Computed values

Compound, Case, Method, Remark, Result
amorphous In2O3 (a-In2O3), "O atom (bonded to 3 In; 3.88 Å from the defect) at an O vacancy (charge +2; the missing O was bonded to 3 In; nearest metals In at 2.5 Å, In at 2.9 Å, In at 3.2 Å, In at 3.6 Å and In at 3.8 Å)", HSE06 on r2SCAN geometries, such values missed their lab check; a learned potential made the glass; includes a lasting rearrangement of the glass, C_Q(¹⁷O) 4.03 MHz
a-InGaZnO (In:Ga:Zn = 10:1:1), "O atom (bonded to 2 In and 1 Zn; 3.11 Å from the defect) at interstitial H (charge +1; as a hydroxyl; nearest metals In at 2.5 Å, In at 2.7 Å, Zn at 2.7 Å, In at 2.9 Å and In at 3.1 Å)", DFT (r2SCAN), such values missed their lab check; a learned potential made the glass, C_Q(¹⁷O) 4.93 MHz; asymmetry ηQ of the quadrupole coupling tensor 0.26
amorphous Ga2O3 (a-Ga2O3), "O atom (bonded to 3 Ga; 1.52 Å from the defect) at interstitial H (charge +1; as a hydroxyl; nearest metals Ga at 2.2 Å, Ga at 2.3 Å, Ga at 2.6 Å, Ga at 2.9 Å and Ga at 2.9 Å)", LAK on r2SCAN geometries, such values missed their lab check; a learned potential made the glass; includes a lasting rearrangement of the glass, C_Q(¹⁷O) 4.47 MHz
a-InGaZnO (In:Ga:Zn = 2:1:1), "O atom (bonded to 1 In, 1 Ga and 2 Zn; 3.40 Å from the defect) at an O vacancy (charge 0; the missing O was bonded to 1 In, 1 Ga and 1 Zn; nearest metals Zn at 1.5 Å, Ga at 1.7 Å, In at 2.1 Å, Ga at 2.9 Å and Zn at 3.5 Å)", LAK on r2SCAN geometries, such values missed their lab check; a learned potential made the glass, C_Q(¹⁷O) -2.18 MHz
melt-quenched amorphous InGaZnO4 (quench rate 3 K/ps), "O atom (bonded to 1 Ga and 3 Zn at 1.85 to 2.09 Å), no defects, quench #4", DFT (r2SCAN), such values missed their lab check; a learned potential made the glass, C_Q(¹⁷O) -3.12 MHz; asymmetry ηQ of the quadrupole coupling tensor 0.45
amorphous In-Ga-Zn oxide (In:Ga:Zn = 1:3:2), "O atom (neighbours Ga at 1.85 Å (which has 4 O), Zn at 1.90 Å (4 O), Zn at 1.92 Å (4 O), In at 2.63 Å (4 O); 3.37 Å from the defect) at an O vacancy holding one H (charge -1; as H on metal; the missing O was bonded to 2 In and 1 Ga; nearest metals In at 1.4 Å, In at 1.8 Å, Ga at 2.3 Å, Zn at 3.4 Å and Zn at 3.4 Å)", DFT (r2SCAN), "such values missed their lab check; a learned potential made the glass; metals trap two of the electrons, and in HSE06 such forms are almost never as stable as charge +1", C_Q(¹⁷O) 3.84 MHz; asymmetry ηQ of the quadrupole coupling tensor 0.64
a-InGaZnO (In:Ga:Zn = 1:4:1), "O atom (bonded to 3 Ga at 1.87 to 1.93 Å), no defects, quench #2", HSE06 on r2SCAN geometries, such values missed their lab check; a learned potential made the glass, C_Q(¹⁷O) 5.50 MHz
a-InGaZnO (In:Ga:Zn = 3:1:2), "O atom (bonded to 3 In and 1 Zn; to 2 In and 1 Zn without the defect; 2.96 Å from the defect) at interstitial H (charge -1; as H on metal; nearest metals In at 1.7 Å, In at 3.1 Å, In at 3.3 Å, Ga at 3.6 Å and Zn at 3.7 Å)", HSE06 on r2SCAN geometries, such values missed their lab check; a learned potential made the glass; usually not the lowest form at this charge, C_Q(¹⁷O) -3.58 MHz
a-InGaZnO (In:Ga:Zn = 4:2:3), "O atom (bonded to 2 In and 1 Zn at 1.87 to 2.13 Å), no defects, quench #5", r2SCAN with semicore states, such values missed their lab check; a learned potential made the glass, C_Q(¹⁷O) 4.15 MHz
a-InGaZnO (In:Ga:Zn = 1:1:2), "O atom (bonded to 2 Ga and 1 Zn; 3.34 Å from the defect) at an O vacancy holding one H (charge +1; as H on metal; the missing O was bonded to 1 In, 1 Ga and 2 Zn; nearest metals Zn at 1.9 Å, Zn at 1.9 Å, In at 2.3 Å, Ga at 2.9 Å and Ga at 3.6 Å)", DFT (r2SCAN), such values missed their lab check; a learned potential made the glass, C_Q(¹⁷O) 5.73 MHz; asymmetry ηQ of the quadrupole coupling tensor 0.51
amorphous In-Ga-Zn oxide (In:Ga:Zn = 5:1:6), "O atom (bonded to 3 In and 1 Zn; to 2 In and 1 Zn without the defect; 2.98 Å from the defect) at interstitial H (charge +1; as a hydroxyl; nearest metals Zn at 2.5 Å, In at 2.6 Å, In at 2.7 Å, In at 3.1 Å and Ga at 3.2 Å)", DFT (r2SCAN), such values missed their lab check; a learned potential made the glass, C_Q(¹⁷O) -2.06 MHz; asymmetry ηQ of the quadrupole coupling tensor 0.32
a-InGaZnO (In:Ga:Zn = 1:2:1), "O atom (bonded to 2 In, 1 Ga and 1 Zn; 2.88 Å from the defect) at an O vacancy holding one H (charge -1; as H on metal; the missing O was bonded to 1 Ga and 3 Zn; nearest metals Zn at 1.7 Å, Zn at 1.8 Å, Zn at 2.3 Å, Ga at 2.8 Å and In at 3.5 Å)", HSE06 on r2SCAN geometries, "such values missed their lab check; a learned potential made the glass; metals trap two of the electrons, and in HSE06 such forms are almost never as stable as charge +1; the sign means little, as η is near 1", C_Q(¹⁷O) 2.57 MHz
a-InGaZnO (In:Ga:Zn = 2:2:1), "O atom (bonded to 2 Ga and 1 Zn; 2.98 Å from the defect) at interstitial H (charge +1; as a hydroxyl; nearest metals Ga at 2.3 Å, Ga at 2.5 Å, Zn at 2.6 Å, In at 2.7 Å and Zn at 3.2 Å)", DFT (r2SCAN), such values missed their lab check; a learned potential made the glass, C_Q(¹⁷O) 5.91 MHz; asymmetry ηQ of the quadrupole coupling tensor 0.24
amorphous oxide of Ga and Zn in the atomic ratio 1:5, "O atom (bonded to 1 Ga and 3 Zn; 3.09 Å from the defect) at an O vacancy (charge +2; the missing O was bonded to 4 Zn; nearest metals Zn at 1.9 Å, Zn at 2.4 Å, Zn at 2.7 Å, Zn at 2.8 Å and Ga at 3.1 Å)", LAK on r2SCAN geometries, such values missed their lab check; a learned potential made the glass; includes a lasting rearrangement of the glass, C_Q(¹⁷O) 1.94 MHz
a-InGaZnO (In:Ga:Zn = 1:1:4), "O atom (bonded to 1 In and 2 Zn; 3.57 Å from the defect) at interstitial H (charge -1; as H on metal; nearest metals Ga at 1.6 Å, Zn at 2.6 Å, Zn at 2.9 Å, Zn at 3.0 Å and Zn at 3.0 Å)", DFT (r2SCAN), such values missed their lab check; a learned potential made the glass; usually not the lowest form at this charge, C_Q(¹⁷O) -3.25 MHz; asymmetry ηQ of the quadrupole coupling tensor 0.71
a-InGaZnO (In:Ga:Zn = 2:1:3), "O atom (of a hydroxyl; neighbours Zn at 1.97 Å (which has 4 O), Ga at 2.18 Å (5 O), In at 2.26 Å (6 O); H at 1.009 Å; 1.01 Å from the defect) at interstitial H (charge -1; as a hydroxyl; nearest metals Ga at 2.4 Å, Zn at 2.5 Å, Zn at 2.5 Å, In at 2.5 Å and Zn at 2.6 Å)", HSE06 on r2SCAN geometries, "such values missed their lab check; a learned potential made the glass; it may ionize in a larger cell; metals trap two of the electrons, and in HSE06 such forms are almost never as stable as charge +1; includes a lasting rearrangement of the glass", C_Q(¹⁷O) -3.58 MHz; asymmetry ηQ of the quadrupole coupling tensor 0.65
amorphous oxide of In and Zn in the atomic ratio 5:1, "O atom (bonded to 3 In and 1 Zn; 2.70 Å from the defect) at an O vacancy (charge +2; the missing O was bonded to 4 In; nearest metals In at 2.3 Å, In at 2.5 Å, In at 2.6 Å, In at 2.7 Å and Zn at 3.2 Å)", DFT (r2SCAN), such values missed their lab check; a learned potential made the glass, C_Q(¹⁷O) -2.48 MHz; asymmetry ηQ of the quadrupole coupling tensor 0.73
amorphous oxide of In and Zn in the atomic ratio 1:3, "O atom (bonded to 2 In and 2 Zn at 2.04 to 2.21 Å), no defects, quench #2", DFT (r2SCAN), "such values missed their lab check; a learned potential made the glass; the sign means little, as η is near 1", C_Q(¹⁷O) -2.80 MHz; asymmetry ηQ of the quadrupole coupling tensor 0.90
amorphous oxide of Ga and Zn in the atomic ratio 1:2, "O atom (bonded to 1 Ga and 3 Zn at 1.93 to 2.02 Å), no defects, quench #1", DFT (r2SCAN), such values missed their lab check; a learned potential made the glass, C_Q(¹⁷O) 1.46 MHz; asymmetry ηQ of the quadrupole coupling tensor 0.59
amorphous In-Ga oxide (In:Ga = 1:5), "O atom (bonded to 1 In and 2 Ga; 3.93 Å from the defect) at interstitial H (charge +1; as a hydroxyl; nearest metals Ga at 2.4 Å, Ga at 2.5 Å, In at 2.7 Å, Ga at 2.8 Å and Ga at 3.0 Å)", DFT (r2SCAN), such values missed their lab check; a learned potential made the glass, C_Q(¹⁷O) 4.00 MHz; asymmetry ηQ of the quadrupole coupling tensor 0.86
amorphous oxide of In and Zn in the atomic ratio 1:1, "O atom (bonded to 3 In and 1 Zn; 3.34 Å from the defect) at an O vacancy (charge 0; the missing O was bonded to 2 In and 3 Zn; nearest metals Zn at 1.7 Å, In at 2.0 Å, Zn at 2.2 Å, Zn at 2.6 Å and In at 2.6 Å)", LAK on r2SCAN geometries, such values missed their lab check; a learned potential made the glass, C_Q(¹⁷O) 2.54 MHz
amorphous oxide of In and Ga in the atomic ratio 1:1, "O atom (bonded to 2 In and 2 Ga; to 1 In and 2 Ga without the defect; 2.53 Å from the defect) at interstitial H (charge -1; as H on metal; nearest metals In at 1.8 Å, Ga at 2.3 Å, Ga at 2.9 Å, In at 3.0 Å and Ga at 3.2 Å)", DFT (r2SCAN), such values missed their lab check; a learned potential made the glass; usually not the lowest form at this charge, C_Q(¹⁷O) 2.51 MHz; asymmetry ηQ of the quadrupole coupling tensor 0.25
a-InGaZnO (In:Ga:Zn = 3:1:1), "O atom (bonded to 1 In and 2 Ga; to 2 In and 2 Ga without the defect; 2.61 Å from the defect) at an O vacancy holding two H (charge +2; as one H on metal and a hydroxyl; the missing O was bonded to 1 In and 3 Zn; nearest metals In at 2.0 Å, Zn at 2.1 Å, Zn at 2.3 Å, Zn at 2.8 Å and Zn at 3.1 Å)", HSE06 on r2SCAN geometries, such values missed their lab check; a learned potential made the glass, C_Q(¹⁷O) 4.08 MHz
a-InGaZnO (In:Ga:Zn = 4:1:1), "O atom (bonded to 4 In; 4.00 Å from the defect) at interstitial H (charge -1; as H on metal; nearest metals In at 1.8 Å, In at 1.9 Å, Zn at 3.1 Å, In at 3.3 Å and Ga at 3.3 Å)", LAK on r2SCAN geometries, such values missed their lab check; a learned potential made the glass; usually not the lowest form at this charge, C_Q(¹⁷O) -1.77 MHz
a-InGaZnO (In:Ga:Zn = 1:3:6), "O atom (bonded to 1 In and 3 Zn; 3.11 Å from the defect) at an O vacancy holding one H (charge +1; as H on metal; the missing O was bonded to 1 Ga and 3 Zn; nearest metals Zn at 1.8 Å, Zn at 1.9 Å, Zn at 2.3 Å, Ga at 2.8 Å and Zn at 3.3 Å)", LAK on r2SCAN geometries, such values missed their lab check; a learned potential made the glass, C_Q(¹⁷O) -2.72 MHz
amorphous oxide of Ga and Zn in the atomic ratio 2:1, "O atom (bonded to 2 Ga and 1 Zn; 3.49 Å from the defect) at interstitial H (charge -1; as a hydroxyl; nearest metals Ga at 2.5 Å, Ga at 2.5 Å, Zn at 2.9 Å, Ga at 3.0 Å and Ga at 3.2 Å)", LAK on r2SCAN geometries, "such values missed their lab check; a learned potential made the glass; metals trap two of the electrons, and in HSE06 such forms are almost never as stable as charge +1; includes a lasting rearrangement of the glass", C_Q(¹⁷O) 4.36 MHz
a-InGaZnO (In:Ga:Zn = 5:1:3), "O atom (bonded to 2 In and 1 Ga; 2.90 Å from the defect) at an O vacancy holding one H (charge +1; as H on metal; the missing O was bonded to 3 In and 1 Zn; nearest metals In at 1.9 Å, In at 2.5 Å, In at 2.5 Å, Zn at 2.6 Å and In at 3.3 Å)", LAK on r2SCAN geometries, such values missed their lab check; a learned potential made the glass; includes a lasting rearrangement of the glass, C_Q(¹⁷O) 4.20 MHz
amorphous Ga-Zn oxide (Ga:Zn = 1:1), "O atom (bonded to 2 Ga and 1 Zn; 3.10 Å from the defect) at an O vacancy holding two H (charge 0; as two H on metals; the missing O was bonded to 2 Ga and 2 Zn; nearest metals Ga at 1.9 Å, Zn at 2.3 Å, Zn at 2.7 Å, Zn at 3.0 Å and Ga at 3.0 Å)", DFT (r2SCAN), such values missed their lab check; a learned potential made the glass, C_Q(¹⁷O) 6.28 MHz; asymmetry ηQ of the quadrupole coupling tensor 0.74
amorphous oxide of Ga and Zn in the atomic ratio 5:1, "O atom (bonded to 3 Ga at 1.85 to 1.92 Å), no defects, quench #1", r2SCAN with semicore states, such values missed their lab check; a learned potential made the glass, C_Q(¹⁷O) 6.10 MHz
a-InGaZnO (In:Ga:Zn = 2:1:2), "O atom (bonded to 2 In and 1 Zn; to 3 In and 1 Zn without the defect; 3.32 Å from the defect) at an O vacancy (charge +2; the missing O was bonded to 3 In; nearest metals In at 2.2 Å, In at 2.9 Å, In at 3.0 Å, Zn at 3.1 Å and Ga at 3.6 Å)", LAK on r2SCAN geometries, such values missed their lab check; a learned potential made the glass, C_Q(¹⁷O) -3.95 MHz
amorphous oxide of In and Zn in the atomic ratio 1:2, "O atom (bonded to 1 In and 3 Zn; 3.93 Å from the defect) at an O vacancy (charge +2; the missing O was bonded to 3 In and 2 Zn; nearest metals Zn at 2.2 Å, In at 2.4 Å, In at 2.4 Å, Zn at 2.4 Å and In at 2.6 Å)", HSE06 on r2SCAN geometries, such values missed their lab check; a learned potential made the glass, C_Q(¹⁷O) 2.26 MHz